Simulation summary

Task: estimate the revPBE result for a substitutional Al impurity at the Si site (site 3 of 4) in SiO2 (No. 1) (1 in 8).
Answer: net spin moment of the cell 1 μB and largest spin moment on one atom 0.295 μB